Computed values

When IrCo2 (Immm, #71) is calculated with WC, the magnetic moment per atom is 0.0 μB/atom.